DFT results

## gamma-Mg2GeO4, uniaxially strained by +3% along [001]
vdW-DF2 results
calculated direct band gap: 2.567 eV
expt.: Mg2GeO4 (spinel, Fd-3m): optical gap = 5.1 eV (film, spectroscopic ellipsometry)

## In3GaAl2As6 (P-4m2, No. 115)
PBE0+SOC results
calculated direct band gap: 1.680 eV

## Sr4GeTe5 (I4/mmm, No. 139), lattice parameters set to Sr4SnTe5 values
evGW0@r2SCAN results
calculated direct band gap: 1.597 eV

## CaCu2SiS4 (I-42m, No. 121)
DFT (PBEsol) results
calculated direct band gap: 1.905 eV